Calculated properties

When a Si dangling bond with two Si back bonds and one O back bond near the Si(001)/HfSiO4 interface after H addition (depth 0.6 Å in the Si, lower (001) face against HfSiO4, interface 2) is calculated with HSE06 (remark: one site in one model), the net spin moment (charge state 0) is 0.00 μB.

We ran r2SCAN on an ordered substitutional alloy with Zn occupying 1/16 of the W sites in W (tungsten) [Im-3m] (neutral W15Zn supercell, space group Pm-3m, uniaxial tension along [100], transverse stresses relaxed) (remark: not checked against measurements; earlier instabilities weren't tested) and found that its ideal tensile strength (first peak of the true stress) is 25.6 GPa, its engineering tensile strain at the peak stress is 15 % and its change in the ideal tensile strength from the pure host's is -20.7 %.

When the etch step (*N)SiF3 + HF(g) → *NH + SiF4(g) (HF breaking the last Si-N back bond, with a neighbouring group of the surface as the proton's relay; once the site has reacted with 2 HF) on NH2/NH-terminated a-Si3N4 (4.3 NH2 nm⁻², 4.3 NH nm⁻²) (at the silicon atom originally bound to fluorine at 1.57, 1.58 and 1.59 Å and to nitrogen at 1.68 Å, with the 1.68 Å bond being cleaved, 1.16 nm² slab model) is calculated with transition-state theory on r2SCAN+rVV10 (remark: this method missed its lab check on barriers; a higher saddle may lie on the way; its edge-sharing tetrahedra may be unusually reactive; one patch of a glass that a learned potential made; one site of one small amorphous model; the reference surface relaxed to a lower form; the surface is metastable, as it has a lower form), the log10 of the rate of crossing the barrier in s⁻¹ (from the gas at 1 Torr, per free site, 250 °C) is 4.7, the log10 of the rate of crossing the barrier in s⁻¹ (from the gas at 1 Torr, per free site, 600 °C) is 3.5, the log10 of the rate constant of crossing the barrier in s⁻¹ (from the adsorbed state, 25 °C) is 3.2, the log10 of the rate constant of crossing the barrier in s⁻¹ (from the adsorbed state, 250 °C) is 6.9 and the log10 of the rate constant of crossing the barrier in s⁻¹ (from the adsorbed state, 600 °C) is 8.8.

When the reaction B-O + H2S → B-SH + H-O of one molecule with one B-O bond in B/P co-doped amorphous silica (3 B and 2 P per 14 Si, Si28B6P4O75 supercell) (for cleavage of an individual 1.37 Å B–O bond chosen for a low-lying transition state, target B bearing 3 O, departing O shared by 1 B and 1 Si, bridging angle 127°) is calculated with r2SCAN on r2SCAN+rVV10 geometries (remark: barely checked against measurements; the glass is a bond-switching model; probably about 0.2 eV too low, to judge by coupled cluster on molecules), the transition-state energy (relative to the free gas and the empty glass) is 1.37 eV and the activation barrier (from the molecule's lowest state beside the bond) is 1.20 eV.

When Sc on Si's site next to interstitial C in 4H-SiC [P63mc] (4H polytype, charge -2, spin 1/2, on the quasi-cubic site of Si, about Cs symmetry, nucleus: Sc with 5 C at 2.09 to 2.17 Å, part of the defect, 2.09 Å from the atom with the most spin) is calculated with r2SCAN on HSE06 geometries (remark: not checked against measurements; the sign means little, as η is near 1), the quadrupole coupling eQVzz/h of ⁴⁵Sc is 21.4 MHz.

When the Ni(CO)4/Al(CH3CH(CH2)CH3)3 thermal ALD process for NiAl on the Al-terminated NiAl(100) surface (doses: 10 Pa for 2 s then 100 Pa for 10 s, with 5 s purges) is calculated with a mean-field microkinetic model on rev-vdW-DF2 (worse than guessing on published processes) (remark: this model missed its lab check; growth from the precursor alone may be false; the model has no sink for the precursor's carbon, so any that stays limits growth; saturation is unsure, as dense layers rebuild the surface; unlimited, CVD-like growth from an endless supply of gas, off the film's composition; the amount may depend on the film's assumed reach; the co-reactant alone keeps depositing its own metal; not yet steady), the net Al growth per cycle (400 °C) is 16000 atoms/nm² and the net Ni growth per cycle (400 °C) is 130 atoms/nm².

When heavily doped CdTe (F-43m) with 3.12% substitution of Cd by Al ([Al] = 4.5×10²⁰ cm⁻³) (periodic dopant array, charge state q = 0, cell fixed to the undoped r2SCAN+rVV10 lattice, no SOC) is calculated with LAK on r2SCAN geometries (remark: not checked against measurements), the shift of the valence band edge on doping (aligned at the host's cores) is -0.056 eV, the spectral weight kept by the valence band edge is 97 %, the share of the valence band edge on Al is 0.1 %, the shift of the conduction band edge on doping (aligned at the host's cores) is -0.080 eV, the spectral weight kept by the conduction band edge is 97 % and the share of the conduction band edge on Al is 2.4 %.

We ran r2SCAN+rVV10 on a Si dangling bond bonded to two Si atoms and one Ge atom near the interface of a HfO2/SiO2 gate stack on strained Si0.75Ge0.25(001), Si0.75Ge0.25 at the in-plane lattice constant of Si (0.4 Å into the Si0.75Ge0.25 from interface 1, the upper (001) face of Si0.75Ge0.25 against SiO2, total charge 0, reaction: Si• + NH3 → Si-NH2 + H) (remark: one path at one site in one model; the bonds that change differ from those named; the released atom ends up bonded, not free; not checked against measurements) and found that its energy of the initial state relative to the neutral dangling bond alone and NH3 in the gas is -1.01 eV and its energy of the transition state relative to the neutral dangling bond alone and NH3 in the gas is 0.40 eV.

When the third transition state in the aqueous cleavage of the Si-N bond of Si(OH)2F-NHSiH3 (a cluster model of silicon nitride) by HO2⁻ (keeping its O-O bond) (3 further explicit waters, etchant at 1 mol/L, associative path; at this point: Si-N breaks) is calculated with ωB97M-V/SMD//B3LYP-D4, the Si-N Wiberg bond order (bond to the leaving group) is 0.20, the intrinsic atomic orbital charge on the central Si is 1.93 e and the intrinsic atomic orbital charge on the leaving N is -0.98 e.

When an In atom (with a share of the trapped electrons; neighbours O at 2.04, 2.07, 2.09 and 2.12 Å; nearest metal In at 3.14 Å; 5.09 Å from the defect) at interstitial H (charge -1; as a hydroxyl; nearest metals In at 2.5 Å, In at 2.7 Å, In at 2.9 Å, In at 2.9 Å and In at 3.1 Å) in amorphous form of In2O3 is calculated with HSE06 ΔSCF on r2SCAN geometries (remark: not checked against measurements; a learned potential made the glass; the structure isn't a minimum in HSE06; it may ionize in a larger cell; metals trap two of the electrons, and in HSE06 such forms are almost never as stable as charge +1; without the cell's charged background, about 0.2 eV higher per unit of positive charge), the core-level In 3d binding-energy shift (relative to its element's mean in the defect-free film) is -0.55 eV.

We ran r2SCAN on Cr on Ga's site in zinc-blende GaP [F-43m] (in its lowest form at each charge) (remark: not checked against measurements) and found that its relaxation volume (charge 0) is 0.0 Å³, its slope of the formation energy with tensile biaxial strain in the (001) plane (charge 0, minimum over orientations) is -36 meV/%, its slope of the formation energy with tensile biaxial strain in the (001) plane (charge 0, maximum over orientations) is 18 meV/%, its slope of the formation energy with tensile strain under uniaxial stress along [110] (charge 0, minimum over orientations) is -53 meV/% and its slope of the formation energy with tensile strain under uniaxial stress along [110] (charge 0, maximum over orientations) is 17 meV/%.

We ran ωB97X-D3(BJ) on gaseous Pt(C2Me2)(CO)2⁺ (doublet, cation of: (2-butyne)dicarbonylplatinum) and found that its Hirshfeld charge on the Pt atom is 0.33 e, its Hirshfeld charge on the 2-butyne ligand is 0.36 e, its Hirshfeld charge on each carbonyl ligand is 0.16 e, its Hirshfeld spin population on the Pt atom is 0.34, its Hirshfeld spin population on the 2-butyne ligand is 0.6 and its Hirshfeld spin population on each carbonyl ligand is 0.03.